DFT results

According to r²SCAN, Cu3SeF2 in Immm, orthorhombic (fixed Ag3SeF2 cell) has an average nearest-neighbor distance of 2.254 Å and a mean Cu-site bond distance (CN = 6) of 2.601 Å.

At the LDA level, TiFeCoGa in F-43m, cubic shows an E_f of -0.58 eV/atom.

At the PBEsol level, Zr2NbVN4 in P3m1, trigonal shows a lowest Γ-point phonon frequency excluding acoustic modes (imaginary reported as negative) of 101.9 1/cm, a basal-plane resistivity due to electron-phonon scattering at room temperature of 66.45 μΩ cm, a phonon resistivity ρph parallel to c at room temperature of 50.47 μΩ cm, a λ of 0.683 and an electron mean free path at room temperature of 3.102 nm.

At the PBEsol level, LaZn4Ag2 in I4/mmm, tetragonal (remark: without LO-TO splitting) shows a highest-frequency Γ mode without LO–TO splitting of 230 1/cm.

At the r²SCAN level, Pb3Si2C3 in Fmm2, orthorhombic (remark: without LO-TO splitting) shows a highest-frequency Γ mode without LO–TO splitting of 910 1/cm.

According to r2SCAN+D3(BJ), Zr2Pt2S2Te3Se3 in Cm has a cell volume per atom of 23.9 Å³ per atom.

At the LDA level, InAl2N3 in P3m1, trigonal (under 1.5 GPa pressure) shows a cell volume per atom of 11.7 Å³ per atom.

At the HSE06 level, Sc3Te2Se in P-3m1, trigonal (ε = -4.5% along [0001], all other strain components zero) shows a lowest Γ-point phonon frequency excluding acoustic modes (imaginary reported as negative) of 109.3 1/cm.

At the r2SCAN+D3(BJ) level, Rb2NaLi3H6 in C2 shows a mean electronic dielectric constant ε∞ of 3.059 and an isotropically averaged refractive index n(λ → ∞) of 1.749.

At the TPSS level, ScPd2Cu in P4/mmm shows a mean density of states in a window of roughly ±0.2 eV centred on EF of 0.376 states/eV per atom and an average Fermi velocity of 2.606 10⁵ m/s.

According to PBEsol, W2CoNi in Pmm2, orthorhombic (fixed W2RuNi cell) has a calculated band-gap energy of 0.00 eV.

At the HISS level, Ca2LaAlN in P4/mmm, tetragonal shows a mean density of states in a window of roughly ±0.2 eV centred on EF of 0.607 states/eV per atom.

According to r²SCAN, Zn5S3Te2 in R3m, rhombohedral has a lowest Γ-point phonon frequency excluding acoustic modes (imaginary reported as negative) of 35.09 1/cm, a lattice thermal conductivity (κxx + κyy + κzz)/3 at room temperature of 8.236 W/(m·K), a 300 K lattice thermal conductivity (LTC) transverse to the c axis of 9.389 W/(m·K) and a directionally averaged lattice thermal conductivity at room temperature without isotope scattering of 8.488 W/(m·K).

According to PBEsol, PbGe in Imm2 has a cell volume per atom of 31.4 Å³ per atom.

According to r²SCAN, scheelite ScVO4 (+2% (110) biaxial strain, out-of-plane dimension fixed) has an average nearest-neighbor distance of 1.812 Å, a minimum first-shell coordination distance d_min of V of 1.727 Å and a maximum distance from V to its first-shell neighbors of 1.742 Å.

According to r²SCAN, CsAg2RhCl6 in R-3 has a lowest Γ-point phonon frequency excluding acoustic modes (imaginary reported as negative) of 27.09 1/cm, a mean electronic dielectric constant ε∞ of 3.153 and an isotropically averaged refractive index n(λ → ∞) of 1.776.

According to SevenNet-0+D3(BJ) (machine-learned potential), BeCuGaSe3 in Cm, monoclinic (remark: without LO-TO splitting) has a highest-frequency Γ mode without LO–TO splitting of 521 1/cm.

At the revM06 level, Sr2Mg2SiGe in Pmc2_1, orthorhombic shows a calculated band-gap energy of 1.48 eV.

At the DD-r2SCANH level, InAl2GaTeSe3 in Cm shows a calculated band-gap energy of 2.10 eV.

At the optB88-vdW level, K2AuCl4 in P4/mmm, tetragonal shows a shear modulus (VRH average) of 9.56 GPa, a Hill-averaged Young's modulus of 24.12 GPa, an elastic stiffness c11 of 35.03 GPa, an elastic stiffness c12 of 10.52 GPa, an elastic stiffness c13 of 8.57 GPa and an elastic stiffness c33 of 27.66 GPa.

At the SevenNet-0 (machine-learned potential) level, Sn2Cd2SeTe3 in Pm, monoclinic shows a cell volume per atom of 34.1 Å³ per atom.

At the PBEsol0 level, AlTaO4 in Cmmm shows a calculated band-gap energy of 4.08 eV.

According to PBEsol, Ta3Sn in Cmmm, orthorhombic has a lattice parameter c of 3.693 Å, a density ρ of 15.11 g cm⁻³, an average nearest-neighbor distance of 2.886 Å and an average distance d_avg from Sn to the 12 nearest atoms of 2.970 Å.

According to MS1, Mg2AlGa3O8 in R-3m, rhombohedral has a calculated band-gap energy of 3.98 eV.